First-principles data

r2SCAN+U predicts that a random alloy of Sr6YMn0.25Sc0.75(BO3)6 [#2] has an average Mn–O nearest-neighbor distance of 2.04 Å and an average Sc–O nearest-neighbor distance of 2.09 Å.